MS2 gives ZrGeO4 (Pmn21) (+1.5% biaxial strain in the (100) plane) an electron effective mass m* of 0.36 m0.

GFN1-xTB (tight binding) gives Ge5Si9 (R3m) (remark: doubtful: the gap is so narrow that the bands may be inverted) an electron effective mass m* of 0.33 m0.

r2SCAN predicts that Al₂LaYO₆ (R3, no. 146) has an electron effective mass m* of 0.77 m0.

PBEsol gives AlNaCs₂Cl₆ (Fm-3m, no. 225) (biaxial ε∥ = -2%, (001) plane) an electron effective mass m* of 0.43 m0.

PBEsol predicts that Mn₂Y₂O₇ (Fd-3m, no. 227) ([001] axis strained uniaxially by -1.5%) has an electron effective mass m* of 1.11 m0.

PBE predicts that GaAlP2 (P3m1) (at 1.5 GPa) has an electron effective mass m* of 0.29 m0.

rev-vdW-DF2 gives ordered Hg₀.₅Zn₀.₅S (P3m1, no. 156) (remark: doubtful: the gap is so narrow that the bands may be inverted) an electron effective mass m* of 0.05 m0.

vdW-DF2 predicts that Mo2Se3Te (Imm2) (remark: doubtful) has an electron effective mass m* of 0.56 m0.